DFT results

tetragonal BiLa2 in I4/mmm ((001) plane strained biaxially by +2.25%, remaining dimensions unchanged) was studied in LDA, where its density of states within about 0.2 eV of the Fermi level equals 1.429 states/eV per atom.
Within PBE+D3(BJ), monoclinic PtHfS4 in P2/m (+0.8% equibiaxial strain in (100)) (remark: without LO-TO splitting) is found to have a highest zone-center phonon frequency of 344 cm⁻¹.
orthorhombic ordered Hf0.5Ti0.5Si in Pmn21 was studied in GGA-PBEsol, where its volume equals 16 Å³ per atom.
Y2Sc5InN8 in P4/mmm was studied in r²SCAN, where its theoretical smallest direct gap equals 0.635 eV.
NaCl-type SnTe was studied in HSE, where its theoretical smallest direct gap equals 0.236 eV. Experiment gives it a band gap of 0.18 eV (NaCl type, 300 K).
orthorhombic ordered Ge0.5Si0.5O2 in Cmmm was studied in HSE, where its theoretical band gap equals 5.5 eV.
orthorhombic Cr3VN4 in Pmmm was studied in PET-OMat-S (machine-learned potential) (remark: not the ground state), where its shear modulus (Hill average) equals 109.7 GPa, its Young's modulus (Hill average) equals 290.9 GPa, its Poisson's ratio (Hill average) equals 0.326, its longitudinal speed of sound in a polycrystal equals 8.256 km/s, its transverse speed of sound in a polycrystal equals 4.195 km/s and its elastic Debye temperature equals 679.1 K.
Within HSE06@PBE, rhombohedral HgCaF2I2 in R-3m is found to have a theoretical band gap of 3.7 eV.
orthorhombic TiGeO4 in Pmmm (uniaxial strain ∥ [100]: -2%) was studied in rigid-ion Morse (force field), where its volume equals 10 Å³ per atom.
trigonal Sn2CuAu in P3m1 (+2% [0001] uniaxial strain, lateral dimensions fixed) was studied in r2SCAN+D3(BJ), where its theoretical band gap equals 0.0 eV.
Within r²SCAN, monoclinic Zn5CuO6 in Cm is found to have a volume of 12 Å³ per atom.
Within GGA-PBE, L11 CoPt in R-3m is found to have a lattice constant a of 2.701 Å, a lattice constant c of 12.93 Å, a density of 15.49 g/cm³, a mean distance to the nearest neighbour of 2.660 Å and a shortest distance from Pt to another atom of 2.660 Å. As measured, CoPt (P4/mmm) has a density of 15.5 g/cm³ (permanent magnet grade).
Within GGA-PBEsol, rhombohedral InZnScO4 in R3m (+2.25% equibiaxial strain in (11-20)) is found to have a hole mass (harmonic mean over directions) of 1.753 m_e, an energy relative to the unstrained cell of 7.965 meV/atom and a mean in-plane stress, positive in tension of 4.699 GPa.
Within r²SCAN, orthorhombic Fe2Mn in Fmmm (-4.5% equibiaxial strain in (001)) is found to have a net magnetic moment of 1.8 μB per atom.
Within HSE, cubic BaS in Fm-3m (lattice fixed to that of PbS) is found to have a theoretical smallest direct gap of 2.435 eV. Experimentally, unstrained BaS (NaCl structure, Fm-3m) has a smallest direct gap of 3.94 eV (2 K, at X).
filled skutterudite Fe4LaSb12 (+1.5% equibiaxial strain in (111)) was studied in MACE-MPA-0 (machine-learned potential), where its volume equals 23 Å³ per atom.